## clean Pt(111) surface, F atom (bonded to Pt of the surface) of adsorbed atomic F, at a coverage of 0.94/nm²
r2SCAN+rVV10 results
length of the F-Pt bond to the substrate: 1.95 Å
height above the topmost non-hydrogen atom of the adsorbate-free surface: 2.0 Å